- dipolar dissociation (DD) channel e⁻ + SF2Cl → Cl⁻ + [SF2]⁺ + e⁻ (gas phase): ωB97M-V//ωB97X-D3(BJ) (remark: not checked against measurements) thermochemical reaction threshold ΔE(0 K) 7.46 eV
- the gas-phase dissociative ionization e⁻ + RhO2 → RhO⁺ + O + 2 e⁻: r2SCAN-D4//ωB97X-D3(BJ) (remark: not checked against measurements) thermochemical reaction threshold ΔE(0 K) 13.46 eV
- dissociative electron attachment to gas-phase InCl2(OCH2CF3) yielding InCl(OCH2CF3)⁻ + Cl: ωB97M-V//ωB97X-D3(BJ) (remark: not checked against measurements) thermochemical reaction threshold ΔE(0 K) 0.41 eV
- the gas-phase ion-pair formation e⁻ + SiHClI2 → SiClI2⁺ + H⁻ + e⁻: B2GP-PLYP-D3(BJ)//ωB97X-D3(BJ) (remark: not checked against measurements) thermochemical reaction threshold ΔE(0 K) 10.36 eV
- gas-phase dissociative ionization e⁻ + GeCl(NMe2) → Ge(NMe2) + Cl⁺ + 2 e⁻: PBE0-D3(BJ)//ωB97X-D3(BJ) (remark: not checked against measurements) thermochemical reaction threshold ΔE(0 K) 17.16 eV
- dissociative electron attachment to gas-phase IrI3 yielding IrI2⁻ + I: r2SCAN-D4//ωB97X-D3(BJ) (remark: not checked against measurements; includes a large, rough spin-orbit shift; a ground state's spin is unsure) thermochemical reaction threshold ΔE(0 K) -1.57 eV
- gas-phase dissociative ionization e⁻ + HfEtCl2 → HfCl2⁺ + C2H5 + 2 e⁻: ωB97M-V//ωB97X-D3(BJ) (remark: not checked against measurements) thermochemical reaction threshold ΔE(0 K) 10.45 eV
- gas-phase dissociative ionization e⁻ + HfF(NMe2)2 → Hf(NMe2)2 + F⁺ + 2 e⁻: B2GP-PLYP-D3(BJ)//ωB97X-D3(BJ) (remark: not checked against measurements) thermochemical reaction threshold ΔE(0 K) 24.09 eV
- gas-phase dissociative electron attachment e⁻ + TeMe(SH) → TeMe⁻ + SH: CCSD(T)//ωB97X-D3(BJ) (remark: not checked against measurements) thermochemical reaction threshold ΔE(0 K) 0.50 eV
- the gas-phase dissociative electron attachment e⁻ + CuH(dmap) → CuH + dmap⁻, dmap: 1-dimethylamino-2-propoxo: PBE0-D3(BJ)//ωB97X-D3(BJ) (remark: not checked against measurements) thermochemical reaction threshold ΔE(0 K) 0.98 eV
- gas-phase ion-pair formation e⁻ + RuMeCl2 → RuMeCl⁺ + Cl⁻ + e⁻: B2GP-PLYP-D3(BJ)//ωB97X-D3(BJ) (remark: not checked against measurements) thermochemical reaction threshold ΔE(0 K) 8.29 eV
- reaction NbI3(g) + e⁻ → NbI2⁺(g) + I(g) + 2e⁻: B2GP-PLYP-D3(BJ)//ωB97X-D3(BJ) (remark: not checked against measurements; includes a large, rough spin-orbit shift) thermochemical reaction threshold ΔE(0 K) 10.58 eV